Simulation summary

| Crystal | Case | Functional | Remark | Result |
|---|---|---|---|---|
| an O vacancy with added N near the interface of amorphous HfO2 on amorphous InGa3Zn2O8 | 6.3 Å into the amorphous InGa3Zn2O8 from interface 1 | r²SCAN | one site in one model; a nearby site is lower; a lower state of another sort isn't counted; a lower structure may be missing; not checked against measurements | passivation reaction energy at the midgap Fermi level of amorphous InGa<sub>3</sub>Zn<sub>2</sub>O<sub>8</sub>, chemical potential set by N<sub>2</sub> molecules (negative if exothermic) 1.12 eV; reaction energy of passivation by NH<sub>3</sub> with release of 3/2 H<sub>2</sub>, Fermi level at midgap of amorphous InGa<sub>3</sub>Zn<sub>2</sub>O<sub>8</sub> (negative = exothermic) 2.11 eV |
| transition state of the gas-phase silylation Ni(CH2CHCH2)Cp + SiH4 → Ni(SiH3)Cp + CH3CHCH2 | reaction path with spin multiplicity 1 | ωB97X-D3(BJ) | - | imaginary-mode wavenumber (magnitude) 800 1/cm; length of the additional Ni-H bond between the two reactants 1.43 angstrom; MBO(Ni–H) for the additional bond between reactants 1 and 2 0.55; length of the additional C-Si bond between the two reactants 2.96 angstrom; MBO(C–Si) for the additional bond between reactants 1 and 2 0.14; Hirshfeld charge of the first reactant fragment 0.03 e |